DFT results

Compound  Space group  Theory  Result
monoclinic Zn₃STe₂  Cc  DFT-r2SCAN  total (electronic + ionic) dielectric constant 10.3
rhombohedral Mg₄SSeTe₂  R3m  DFT-r2SCAN  average electron effective mass 0.24 m0